Calculated properties

According to TASK, N on O's site with added H near the interface of amorphous SiO2 on amorphous InGaZnO4 (3.0 Å into the amorphous InGaZnO4 from interface 1) (remark: one site in one model; a metastable level in HSE06; the glass itself may hold the carrier; the passivant doesn't stay bonded at the defect; includes a wider rearrangement of the stack; an unsure charge correction; its depth differs with its charge; the same calculation in HSE06 missed its lab check) has a (+5/+4) charge transition level above the VBM of amorphous InGaZnO4 of 2.22 eV, a (+4/+3) charge transition level above the VBM of amorphous InGaZnO4 of 1.89 eV and a (+3/+2) charge transition level above the VBM of amorphous InGaZnO4 of 0.60 eV.